r2SCAN+rVV10 predicts that antiperovskite Nd3SnN has a Fermi-level DOS including spin-orbit effects of 0.56 per eV per atom.
r2SCAN+U gives triclinic MnAgNa<sub>2</sub>Cl<sub>6</sub> in P1 a volume of 23.2 Å³/atom.
HSE06 gives BaGdAuSe2S in Cmcm a calculated band-gap energy of 1.97 eV.
r2SCAN gives tetragonal Ag<sub>4</sub>CuY<sub>5</sub> in P4/mmm a reflectivity (450 nm) of 35 %, a reflectivity (550 nm) of 38 %, a reflectivity (633 nm) of 51 % and a reflectivity (650 nm) of 54 %.
r2SCAN gives tetragonal Ga<sub>8</sub>PtZr<sub>2</sub> in P4/mmm an absorptive part of the interband relative permittivity at 3 eV of 19 and an absorptive part of the interband relative permittivity at 5 eV of 11.
r2SCAN predicts that tetragonal Au<sub>3</sub>RuLa<sub>4</sub> in P4/mmm has a Ru-site μ<sub>spin</sub> magnitude (incl. SOC) of 0.49 μ_B.
r2SCAN predicts that tetragonal Pt<sub>2</sub>IrTi in P4/mmm has a reflectivity (450 nm) of 66 %, a reflectivity (550 nm) of 63 %, a reflectivity (633 nm) of 63 % and a reflectivity (650 nm) of 62 %.
r2SCAN shifted to the HSE06 gap gives monoclinic MgCe<sub>2</sub>N<sub>2</sub>Se<sub>2</sub> in C2/m a refractive index at 589 nm nearly normal to the bc plane of 3.80, a refractive index at 5° from [001] at a wavelength of 589 nm of 4.03 and a refractive index at 589 nm for light polarized along b of 4.10.
r2SCAN shifted to the HSE06 gap gives monoclinic Yb<sub>2</sub>Si<sub>5</sub>N<sub>8</sub> in Cc a refractive index at 589 nm nearly normal to the bc plane of 2.24, a refractive index at 8° from [001] at a wavelength of 589 nm of 2.32 and a refractive index at 589 nm for light polarized along b of 2.32.
r2SCAN gives Ba2Ca in R-3m a net magnetization of 0.00 μB/atom.
r2SCAN predicts that orthorhombic Al<sub>4</sub>ZnHf in Cmmm has a mean Bader atomic volume of hafnium of 16.5 Å³, a mean Bader atomic volume of zinc of 16.9 Å³ and a mean Bader atomic volume of aluminum of 16.3 Å³.
GW (G₀W₀@r2SCAN) gives high-temperature clinoenstatite (MgSiO3) in C2/c a calculated lowest direct bandgap of 8.42 eV, a quasiparticle renormalization factor Z at the VBM of 0.81 and a Z<sub>CBM</sub> of 0.87. Experimentally, MgSiO3 (enstatite, Pbca) has a band gap of 8.8 eV (300 K, normal-incidence specular reflectance).